Q: What does r2SCAN+rVV10 give for cubic Ca1 Pr3 Te4 [Pm-3m]?
A: The cell volume per atom is 32.4 Å³/atom.

Q: What does DFT-r2SCAN give for hexagonal Mo1 Zn2 [P6<sub>3</sub>/mmc]?
A: The r2SCAN logarithmically averaged phonon energy ħω_log is 16.2 meV, the intrinsic London penetration depth calculated with r²SCAN is 68 nm, the clean-limit coherence length (r2SCAN) is 186 nm, the superconducting gap variation over the Fermi surface (r2SCAN) is 37 % and the r2SCAN-calculated λ × mean-squared phonon energy is 177 meV².

Task: estimate the DFT-PBEsol result for Sc6O5N [P-3m1].
Answer: ΔH<sub>f</sub> -2.93 eV/atom

Q: What does QSGW with the vertex give for orthorhombic Ga2 Ge1 Te1 [Pmn2<sub>1</sub>]?
A: The vertex-corrected QSGW band gap is 0.59 eV and the smallest direct gap in vertex-corrected quasiparticle self-consistent GW is 0.62 eV.

Task: estimate the Boltzmann equation in r2SCAN result for rhombohedral MgAlCH [R-3m] (temperature: 300).
Answer: lattice thermal conductivity (κ<sub>xx</sub> + κ<sub>yy</sub> + κ<sub>zz</sub>)/3 at room temperature (r2SCAN, BTE) 8.81 W/(m·K), lowest directional κ<sub>L</sub> at room temperature (r2SCAN) 7.18 W/(m·K), maximum-to-minimum directional phonon thermal conductivity ratio at room temperature from the r²SCAN functional 1.3, r2SCAN average phonon linewidth-to-frequency ratio at room temperature 3.2 % and wave-like tunneling fraction of the lattice thermal conductivity at room temperature from the Boltzmann transport equation with r2SCAN 9.39 %

Q: What does DFT-r2SCAN give for the (10-10) face of trigonal Zn(OH)<sub>2</sub>·H<sub>2</sub>O [P31c]?
A: The surface energy σ is 0.28 J/m².

Task: estimate the PBEsol, with HSE06's band energies result for orthorhombic molybdenum trioxide [Ama2] (carriers: holes).
Answer: μ<sub>p</sub> along the axis of maximum hole mobility, from full matrix elements 13 cm2/V·s, p-type weighted mobility μ<sub>p</sub>(m<sub>d</sub>*/m<sub>0</sub>)^(3/2) 80 cm2/V·s, τ<sub>m</sub> (holes) 7 fs, magnitude of the Seebeck coefficient at a hole concentration of 10¹⁸ cm⁻³ in that model 640 μV K⁻¹ and density of states effective mass m*<sub>d</sub> of holes from HSE06 bands 4.85 m0

Q: What does DFT-r2SCAN give for Ag2Cd2GaAsTe6 [Cm]?
A: The cell volume per atom is 32.3 Å³/atom.

Task: estimate the r2SCAN+U result for triclinic ordered W<sub>0.5</sub>Mo<sub>0.5</sub>O<sub>3</sub> [P1].
Answer: cell volume per atom 13.3 Å³/atom

Task: estimate the DFT-r2SCAN result for the (0001) face of indium beta-alumina (InAl<sub>11</sub>O<sub>17</sub>).
Answer: IP 5.87 eV

Task: estimate the DFT-r2SCAN result for TaFeB [P-62m].
Answer: ΔH<sub>f</sub> -0.56 eV/atom

Q: What does r2SCAN+U give for orthorhombic Cr1 F6 Ga1 [Imma]?
A: The maximum on-site magnetic moment is 2.41 μB, the μ<sub>0M</sub> is 0.00 T and the E(lowest non-FM order) − E(FM) is -1 meV per magnetic atom.

Q: What does r2SCAN+rVV10 give for rhombohedral Bi1 La1 O1 Se2 [R-3m]?
A: The magnetization M is 0.00 μ_B/atom.

Task: estimate the r2SCAN+rVV10 result for trigonal In2 Sb2 Te5 [P-3m1].
Answer: ΔH<sub>f</sub> -0.27 eV/atom

Task: estimate the DFT-HSE06 result for rhombohedral protactinium pentoxide [R-3m].
Answer: theoretical smallest direct gap 4.77 eV and crystal density 9.60 g/cm³
In the lab, Pa2O5 (cubic fluorite-related, Fm-3m) shows a density of 11.14 g/cm³.

Task: estimate the DFT-r2SCAN result for LiMg2TaN3F [Amm2].
Answer: crystal density 6.29 g/cm³, ΔE vs. competing phases 95 meV/atom and crystal binding energy relative to isolated atoms 5.21 eV/atom

Q: What does DFT-r2SCAN give for the (1 1 1) face of tetragonal Ge4 La3 N11 Si2 [P4bm]?
A: The surface energy σ is 1.57 J/m².

Q: What does phonons at Γ and the response to a field (r2SCAN) give for monoclinic As1 Bi2 In2 Na2 Sb5 [P2<sub>1</sub>/m] (temperature: 600, bands: hse06, carriers: electrons, doping: 19)?
A: The total (electronic + ionic) dielectric constant passed to AMSET is 18.7 and the effective phonon energy for polar optical scattering is 12 meV.

Task: estimate the Boltzmann equation in PET-MAD, on a structure that the potential relaxed and DFT didn't result for ZnBr2 [I-42d] (temperature: 300).
Answer: average κ<sub>L</sub> at room temperature (MLIP, BTE) 0.95 W/(m·K), BTE-calculated κ<sub>latt</sub> in the direction of easiest heat flow at room temperature (ML interatomic potential) 1.20 W/(m·K), lowest principal lattice thermal conductivity (LTC) at room temperature from a phonon BTE calculation with a machine learning potential (MLP) 0.83 W/(m·K), max-to-min anisotropy ratio of the phonon thermal conductivity at room temperature from BTE calculations with a machine-learned force field 1.46, κ<sub>L</sub>,avg (300 K, isotopically pure, BTE, MLIP) 0.96 W/(m·K) and average fractional linewidth Γ/ω at room temperature from the phonon BTE with an ML potential 2.71 %

Q: What does DFT-r2SCAN give for TiCo6Be2Ga3 [Immm]?
A: The shear modulus is 102 GPa and the E-modulus is 255 GPa.

Task: estimate the r2SCAN+rVV10 result for tetragonal Al11 Cu4 Mn13 Te32 [P-4] (remark: the magnetic order is undecided).
Answer: magnetization M 0.07 μ_B/atom

Q: What does DFT-r2SCAN give for monoclinic zinc phosphate [P2<sub>1</sub>/c]?
A: The ΔH<sub>f</sub> is -2.09 eV/atom.
In experiments on Zn3(PO4)2 (phase not stated), the formation enthalpy is -2892 kJ/mol, or -2.306 eV/atom (298 K).

Task: estimate the DFT-r2SCAN result for tetragonal Al1 Be6 Cu1 Li1 [I4<sub>1</sub>md].
Answer: theoretical energy gap 0.00 eV

Q: What does r2SCAN, for one domain at 0 K give for orthorhombic Be2 Ga2 O5 [Ima2]?
A: The abs(d<sub>33</sub>) is 1.9 pC/N.

Q: What does DFT-r2SCAN give for trigonal Ge1 Si4 Sn1 [P-3m1]?
A: The Debye sound velocity is 4.25 km/s, the maximum sound velocity over all directions is 6.85 km/s, the min. single-crystal sound speed (all directions) is 3.36 km/s, the acoustic impedance Z (polycrystal) is 23.6 MRayl and the Cahill's glass limit of the phonon thermal conductivity at room temperature is 0.86 W/(m·K).

Q: What does DFT-r2SCAN give for MgAl3As3Te [Pmn21]?
A: The magnetization M is 0.00 μ_B/atom.

Q: What does DFT-r2SCAN give for tetragonal Pb2 Pt1 Zr5 [I4/mcm]?
A: The crystal density is 9.95 g/cm³, the crystal binding energy relative to isolated atoms is 5.52 eV/atom and the electronic density of states at the Fermi level N(E<sub>F</sub>) is 0.788 per eV per atom.

Task: estimate the DFT-r2SCAN result for the (10-17) face of rhombohedral La2 Li1 Mg3 [R-3m].
Answer: vacuum work function 3.06 eV

Task: estimate the Meep, on r2SCAN with the gap of HSE06 result for Cd3In2Si2P4S4 [P-4].
Answer: efficiency of one zone of a flat lens at a wavelength of 633 nm 78 %

Q: What does DFT-r2SCAN give for tetragonal Al1 Ir2 O6 [P4<sub>2</sub>/mnm]?
A: The magnetization M is 0.00 μ_B/atom.

Q: What does r2SCAN+rVV10 give for monoclinic Cs2 P3 Rb3 Sn1 [P2<sub>1</sub>/c] (temperature: 300)?
A: The r2SCAN Boltzmann-transport lattice thermal conductivity κ<sub>l</sub> along the best-conducting direction at room temperature is 0.42 W/(m·K), the direction-averaged phonon thermal conductivity of the isotopically pure crystal at room temperature from the Boltzmann transport equation with r2SCAN is 0.39 W/(m·K), the four-phonon scattering rate of heat-carrying phonons normalized to their total rate at room temperature (Boltzmann equation, r2SCAN functional) is 11.4 %, the κ-weighted median phonon MFP (r2SCAN, BTE, 300 K) is 18.0 nm, the a-axis lattice thermal conductivity at room temperature (r2SCAN, phonon BTE) is 0.41 W/(m·K) and the κ<sub>lat</sub>,b (300 K, BTE, r2SCAN) is 0.38 W/(m·K).

Task: estimate the r2SCAN+rVV10 result for tetragonal Co2 Sn1 Te1 Zr2 [P-4m2] (temperature: 300).
Answer: r2SCAN Boltzmann-transport lattice thermal conductivity κ<sub>l</sub> along the best-conducting direction at room temperature 20.81 W/(m·K), direction-averaged phonon thermal conductivity of the isotopically pure crystal at room temperature from the Boltzmann transport equation with r2SCAN 22.06 W/(m·K), four-phonon scattering rate of heat-carrying phonons normalized to their total rate at room temperature (Boltzmann equation, r2SCAN functional) 4.4 %, κ-weighted median phonon MFP (r2SCAN, BTE, 300 K) 38.4 nm, a-axis lattice thermal conductivity at room temperature (r2SCAN, phonon BTE) 20.36 W/(m·K) and κ<sub>lat</sub>,b (300 K, BTE, r2SCAN) 20.36 W/(m·K)